DFT results

Task: estimate the r2SCAN, from the Fermi surface result for CaPt$_2$O$_4$ (#131).
Answer: directionally averaged Drude plasma energy 2.91 eV

Task: estimate the r2SCAN+rVV10 result for CdCl (Cmc21).
Answer: density 4.54 g/cm3 and E$_{coh}$ per atom 2.32 eV per atom

In the lab, VS (P63/mmc) shows a formation enthalpy of -0.974 eV/atom (B8, 298 K).
Q: What does r²SCAN give for VS (P63/mmc)?
A: The formation enthalpy is -1.32 eV per atom.

Task: estimate the r²SCAN result for ScFeGa$_4$Si (#123).
Answer: largest atomic magnetic moment 1.73 μ_B, saturation magnetization 0.00 T, magnitude of the spin polarization at the Fermi level 0.0 % and energetic preference for ferromagnetism over the lowest-lying alternative ordering -101 meV per magnetic atom

Task: estimate the r2SCAN, of the electrons alone, at long wavelengths result for double perovskite La$_2$MgZrO$_6$.
Answer: refraction index 2.096 and linear birefringence 0.045

Q: What does r²SCAN give for SrRh2Si2 (I4/mmm)?
A: The electrical resistivity of a square nanowire 8 nm wide at 300 K (r2SCAN) is 27.1 μΩ-cm.

Task: estimate the r²SCAN result for Hf2S (P63/mmc).
Answer: volume-normalized absorption cross-section of a small spherical particle in water, averaged over λ = 700–1350 nm 5.8 μm² per μm³ and volume-normalized absorption cross-section of a small spherical particle in water, averaged over λ = 400–700 nm 17.7 μm² per μm³

Task: estimate the G0W0 from r2SCAN (with r2SCAN's spin-orbit coupling added) result for TlSnF$_3$ (#160).
Answer: calculated min. direct gap (G0W0, incl. SOC) 4.68 eV and calculated energy difference between the lowest direct and fundamental quasiparticle gaps (G₀W₀ including spin–orbit coupling) 0.21 eV

Task: estimate the r²SCAN result for Ta$_2$Ni$_2$H$_3$ (#8).
Answer: cell volume per atom 9.3 A^3/atom

Task: estimate the r²SCAN result for PtSnO$_4$ (#10).
Answer: cell volume per atom 11.5 A^3/atom

Q: What does HSE give for arsenous acid (#161)?
A: The calculated bandgap is 5.74 eV.

Q: What does r2SCAN, from the Fermi surface give for D023-ZrGa$_3$?
A: The directionally averaged Drude plasma energy is 4.91 eV.

Task: estimate the r²SCAN result for Zn$_2$Al (#65).
Answer: cell volume per atom 15.0 A^3/atom

Q: What does r²SCAN give for Hg$_3$Se (#123) (wavelength: 633, thickness: 10)?
A: The minimum principal-axis plasma energy ħω_p,min is 2.02 eV, the reflectance at 633 nm is 53 %, the plasmonic figure of merit −ε′/ε″ at 633 nm is 0.21, the lightness index L* is 78, the a* is -1 and the CIELAB b* is -3.

Q: What does r2SCAN+rVV10 give for TaNbN$_2$Cl$_2$ (#25)?
A: The width of the transparency window above the lowest plasmon is 0.60 eV, the photon-energy span of the hyperbolic band is 2.43 eV, the C*$_{ab}$ is 18, the lightness index L* is 72, the a* is -7 and the CIELAB b* is 17.

Q: What does r²SCAN give for AuGa$_4$ (#229)?
A: The total solar absorptance of a smooth, flat surface is 15 %, the plasmonic figure of merit −ε′/ε″ at 633 nm is 1.52, the reflectance at 633 nm is 83 %, the light transmittance τ$_v$ of a layer of thickness 10 nm under daylight illumination is 18 %, the polarization-dependent reflectance difference (633 nm) is 0 points and the mean imaginary relative permittivity ε″ due to interband transitions in the 800–2500 nm range is 44.2.